Within DFT-r2SCAN, CaZrGeO5 [C2/c] (biaxial ε∥ = -1.6%, (001) plane) is found to have a total energy per atom referenced to zero strain of 4.685 meV atom⁻¹ and an average in-plane stress (tensile positive) of -3.571 GPa.

wurtzite CdSe [P63mc] (-2.25% uniaxial deformation along [11-20]) was studied in optB86b-vdW, where its calculated smallest valence-to-conduction band gap at the same k-point equals 0.405 eV. Experimentally, unstrained CdSe (hexagonal, P63mc) has a band gap of 1.74 eV.

Within r²SCANh, MgLuNS [P4/mmm] is found to have a calculated band gap of 1.73 eV.

Within DFT-HSE06, Pd2In [R3m] is found to have a lowest q = 0 optical phonon frequency ν_opt (minus sign if imaginary) of 91.60 cm⁻¹.